DFT results

| Compound | Case | Theory | Remark | Enthalpy relative to the separated reactants at 298 K [kJ mol⁻¹] |
|---|---|---|---|---|
| product complex of the gas-phase protolysis Rh(C2H4)2Cp + CH3CH2OH → Rh(CH3CH2O)(C2H4)2 + CpH | singlet state | PW6B95-D3(BJ)//ωB97X-D3(BJ) | not checked against measurements | 105.3 |
| gas-phase GaH2F···AlH3 adduct formed prior to ligand exchange to GaH3 and AlH2F | singlet state | PW6B95-D3(BJ)//ωB97X-D3(BJ) | not checked against measurements | -106.6 |
| gas-phase GaH2F···BH3 adduct formed prior to ligand exchange to GaH3 and BH2F | singlet state | r2SCAN-D4//ωB97X-D3(BJ) | not checked against measurements | -141.3 |
| the reactant complex of the gas-phase reaction Ti(N(CH3)2)4 + cyclo[NHSiH2NHSiH2] → Ti(NHSiH2NHSiH2N(CH3)2)(N(CH3)2)3 | singlet; second reactant: a molecular model of a silazane ring of two Si; surface modeled: silicon nitride | PW6B95-D3(BJ)//ωB97X-D3(BJ) | not checked against measurements; a structure keeps a stray imaginary mode | -46.4 |
| the reactant complex of the gas-phase protolysis Ti(OH)Cl3 + H2O → Ti(OH)2Cl2 + HCl | singlet | ωB97M-V//ωB97X-D3(BJ) | not checked against measurements | -35.3 |
| the reactant complex of the gas-phase protolysis MoH2Cp2 + HBr → MoHCp2Br + H2 | singlet | PW6B95-D3(BJ)//ωB97X-D3(BJ) | not checked against measurements | -34.0 |
| the reactant complex of the gas-phase abstraction Cu(Me-amd) + NH2 → Cu(CH3NC(CH3)NCH2) + NH3 | doublet; Me-amd: N,N'-dimethylacetamidinate | ωB97M-V//ωB97X-D3(BJ) | not checked against measurements | -229.5 |
| pre-reaction complex of the gas-phase protolysis IrCl(CO)3 + H2O2 → Ir(OOH)(CO)3 + HCl | singlet state | ωB97M-V//ωB97X-D3(BJ) | not checked against measurements | -25.2 |
| reactant-complex minimum on the gas-phase potential energy surface for the oxidative addition NiCl2 + SiH2Cl2 → Ni(SiH2Cl)Cl3 | S = 1 | PW6B95-D3(BJ)//ωB97X-D3(BJ) | not checked against measurements | -39.7 |
| the product complex of the gas-phase protolysis W((CH3)3CN)2(N(CH3)2)2 + HCOOH → W((CH3)3CN)2(N(CH3)2)(HCOO) + HN(CH3)2 | singlet | ωB97M-V//ωB97X-D3(BJ) | not checked against measurements | -108.6 |
| product complex of the gas-phase reaction Mo(N(CH3)2)4 + Si(NH2)4 → Mo(NHSi(NH2)3)(N(CH3)2)3 + HN(CH3)2 | singlet; second reactant: a molecular model of an amino group; surface modeled: silicon nitride | PBE0-D3(BJ)//ωB97X-D3(BJ) | not checked against measurements | -24.3 |
| reactant complex of the gas-phase protolysis ScCp3 + CH3OH → Sc(CH3O)Cp2 + CpH | singlet state | ωB97M-V//ωB97X-D3(BJ) | not checked against measurements | -58.8 |
| the reactant complex of the gas-phase protolysis RhCl2F + HF → RhClF2 + HCl | triplet | PBE0-D3(BJ)//ωB97X-D3(BJ) | not checked against measurements | -39.6 |
| gas-phase Mo(CH3)Cl4 + Al(CH3)3 ligand-exchange product complex before dissociation into Mo(CH3)2Cl3 and Al(CH3)2Cl | total electron spin 1/2 | PBE0-D3(BJ)//ωB97X-D3(BJ) | not checked against measurements | -150.8 |
| reactant complex of the gas-phase abstraction Pt(MeCp)(CH3)3 + Br → Pt(MeCp)(CH2)(CH3)2 + HBr | total electron spin 1/2 | PBE0-D3(BJ)//ωB97X-D3(BJ) | not checked against measurements | -84.0 |
| the product complex of the gas-phase protolysis PtF6 + HCl → PtClF5 + HF | triplet | ωB97M-V//ωB97X-D3(BJ) | not checked against measurements; strong spin-orbit coupling is left out | -123.7 |
| reactant complex for gas-phase abstraction from TiCl4 by GeH3 to give TiCl3 and GeH3Cl | total electron spin 1/2 | PBE0-D3(BJ)//ωB97X-D3(BJ) | not checked against measurements | -5.4 |
| gas-phase RhF6 + Ga(CH3)3 ligand-exchange product complex before dissociation into Rh(CH3)F5 and Ga(CH3)2F | spin-3/2 state | PW6B95-D3(BJ)//ωB97X-D3(BJ) | not checked against measurements | -495.3 |
| the product complex of the gas-phase ligand exchange TaH3I2 + AlH3 → TaH4I + AlH2I | singlet | ωB97M-V//ωB97X-D3(BJ) | not checked against measurements | -151.6 |
| the product complex of the gas-phase ligand exchange Ti(C2H5)Cl3 + Zn(C2H5)2 → Ti(C2H5)2Cl2 + Zn(C2H5)Cl | singlet | ωB97M-V//ωB97X-D3(BJ) | not checked against measurements | -50.6 |
| the reactant complex of the gas-phase protolysis Rh(EtCp)(cod) + HCOOH → Rh(HCOO)(cod) + EtCpH | singlet; EtCpH: 1-ethylcyclopentadiene, cod: 1,5-cyclooctadiene | ωB97M-V//ωB97X-D3(BJ) | not checked against measurements | -35.0 |
| gas-phase SnCl2 + SiH2I2 ligand-exchange product complex before dissociation into SnClI and SiH2ClI | singlet state | PW6B95-D3(BJ)//ωB97X-D3(BJ) | not checked against measurements | -58.0 |
| reactant complex of the gas-phase abstraction Rh(EtCp)(cod) + CH3 → Rh(cyclo[CH2CH2CHCHCH2CHCHCH])(EtCp) + CH4 | doublet; cod: 1,5-cyclooctadiene | PBE0-D3(BJ)//ωB97X-D3(BJ) | not checked against measurements | -2.8 |
| gas-phase Ta(CH3)2Br3 + Al(CH3)3 ligand-exchange product complex before dissociation into Ta(CH3)3Br2 and Al(CH3)2Br | singlet state | PW6B95-D3(BJ)//ωB97X-D3(BJ) | not checked against measurements | -73.6 |